DFT results

HISS run on RuPtNi₂Al₂ (P4mm), neutral antisite Al on the Ni sublattice (13-fold site), supercell size: 24 atoms finished: density of states within about 0.4 eV of the Fermi energy = 0.518 states/eV per atom